Computed values

Crystal; Case; Theory; Remark; Isotropic hyperfine constant a_iso of ¹³⁹La [MHz]; Anisotropic ¹³⁹La hyperfine coupling constant b (A∥ = a + 2b) [MHz]
A-La2O3; V_La, charge 0, spin 1/2, about C1 symmetry, nucleus: La with 7 O at 2.28 to 2.79 Å, 2.63 Å from the atom with the most spin; r2SCAN on HSE06 geometries; "a lower, rearranged state exists; the state is in doubt; the isotropic part lacks core polarization"; -10.8; 0.56